Calculations on HfTiZnIn in P4mm with DFT-LDA yield a density of states within about 0.2 eV of the Fermi level of 0.913 states/eV per atom and a mean Fermi velocity of 2.725 10⁵ m/s.
With r2SCAN+rVV10, we obtain for LaZrAs2 (lanthanum zirconium arsenide) in R-3m a density of states within about 0.2 eV of the Fermi level of 0.425 states/eV per atom, a mean Fermi velocity of 5.721 10⁵ m/s, a Drude plasma energy (mean over directions) of 4.273 eV, a Drude plasma energy (in the basal plane) of 4.350 eV, a Drude plasma energy (along c) of 4.114 eV and a resistivity times mean free path, ρλ (mean over directions) of 17.52 10⁻¹⁶ Ω m².